HfZrV2Se8 in C2/m, 2D sheet, 2L by PBEsol+DMFT => maximum long-time d-shell magnetic moment in the paramagnetic phase 1.087 Bohr magnetons, largest instantaneous d-electron local moment 2.017 Bohr magnetons, quasiparticle mass enhancement 1/Z 1.952
Mg3CuAl3Ge2 in P31m, neutral Mg interstitial, 27-atom cell by PBEsol+D3(BJ) => electronic DOS in a window of about ±0.4 eV centered on the Fermi energy 0.274 states/eV per atom
ScIn2AlN4 in P2/m, As substituting for N (next to 2 Al, 3 In and 1 Sc), 1 in 16 by MS0 (remark: doubtful: it includes the strain energy of another functional's geometry) => ΔE_sub 2.9 eV
PtCoO2 in R-3m, substitutional magnesium on the platinum site (Mg(Pt)), 1 out of 7 by PBEsol => electronic DOS in a window of about ±0.4 eV centered on the Fermi energy 0.204 states/eV per atom
Cu3ScIn2O6 in C2/m by LAK (remark: doubtful: it includes the strain energy of another functional's geometry) => ΔH_mix relative to CuInO2 (R-3m) and CuScO2 (R-3m) 16.84 meV atom⁻¹
YScMn2CSi2 in Cm, Cu substituting for Mn (site 1 of 2), 1 in 8 by HSE06 (remark: doubtful: it includes the strain energy of another functional's geometry) => ΔE_sub -0.1 eV
UFeAs2 in P4/nmm, substitutional cobalt on the iron site (Co(Fe)), 25% Co-doped by PBEsol (remark: doubtful) => unit-cell edge length a 3.944 Å, c-axis lattice parameter 8.582 Å, average nearest-neighbor distance at the 4-coordinate dopant site 2.389 Å, per-atom volume change ΔV/V0 0.735 %
HgZn3S4 in P3m1, (11-20) surface, 3.9 Å film by HSE06 => calculated band gap Eg 3.4 eV